Calculated properties

We ran TPSS on Hf₃S₂Se₃Te (P3m1, No. 156) (remark: doubtful) and found that its density of states within about 0.2 eV of the Fermi level is 0.134 states/eV per atom.
We ran r2SCAN+rVV10 on WReSe₃Te (P3m1, No. 156) (under 6 GPa pressure) and found that its density of states within about 0.2 eV of the Fermi level is 0.513 states/eV per atom.
We ran rev-vdW-DF2 on Nb₂CSi (Pmmn, No. 59) and found that its density of states within about 0.2 eV of the Fermi level is 0.549 states/eV per atom.
We ran LAK on LiPdAl₂ (Fm-3m, No. 225) and found that its density of states within about 0.2 eV of the Fermi level is 0.213 states/eV per atom and its mean Fermi velocity is 11.29 10⁵ m/s.
When ZrPtSe₄ (P-3m1, No. 164) (ε_biax = +0.8% in the (0001) plane) is calculated with vdW-DF-cx, the density of states within about 0.2 eV of the Fermi level is 0.149 states/eV per atom.
When Si₂CGe (R3m, No. 160) is calculated with LAK, the density of states within about 0.2 eV of the Fermi level is 0.191 states/eV per atom and the mean Fermi velocity is 6.561 10⁵ m/s.
When Ta (Fm-3m) is calculated with PBE, the density of states within about 0.2 eV of the Fermi level is 1.231 states/eV per atom and the mean Fermi velocity is 5.498 10⁵ m/s.
We ran PBE on YAuCu₄ (F-43m, No. 216) and found that its density of states within about 0.2 eV of the Fermi level is 0.562 states/eV per atom.
We ran PBE+D3(BJ) on GaVO2Se2 (P-6m2) (remark: doubtful) and found that its density of states within about 0.2 eV of the Fermi level is 0.432 states/eV per atom.
When In₂AgSn (P4/mmm, No. 123) (in the unit cell of In₂CuSn) is calculated with PBE, the density of states within about 0.2 eV of the Fermi level is 0.384 states/eV per atom and the mean Fermi velocity is 8.325 10⁵ m/s.
We ran PW91 on CoCu2Al (P4mm) and found that its density of states within about 0.2 eV of the Fermi level is 0.490 states/eV per atom, its mean Fermi velocity is 3.751 10⁵ m/s, its spin polarisation near the Fermi level is 13.35 % and its largest spin moment on one atom is 0.245 μB.
When BaMnPbBi (Imm2, No. 44) (under uniaxial strain of +2.4% in the [001] direction) is calculated with PBEsol, the density of states within about 0.2 eV of the Fermi level is 0.596 states/eV per atom and the largest spin moment on one atom is 3.956 μB.
When GaAl (R-3m, No. 166) (ε_biax = -3% in the (0001) plane) is calculated with PBE+D4, the density of states within about 0.2 eV of the Fermi level is 0.388 states/eV per atom.
When AlPNAs (P-6m2, No. 187) (in the unit cell of AlBNAs) is calculated with SCAN, the density of states within about 0.2 eV of the Fermi level is 0.202 states/eV per atom and the mean Fermi velocity is 12.73 10⁵ m/s.
We ran SCAN on TaNb₃P₄ (Pmm2, No. 25) (ε_biax = +2.4% in the (010) plane) (remark: doubtful: the k-mesh, or the interpolation on it, may be too coarse) and found that its density of states within about 0.2 eV of the Fermi level is 0.124 states/eV per atom.
We ran PBEsol on Co₄InBi (P-6m2, No. 187) (under 12 GPa pressure) and found that its density of states within about 0.2 eV of the Fermi level is 1.461 states/eV per atom, its spin polarisation near the Fermi level is -52.85 % and its largest spin moment on one atom is 0.901 μB.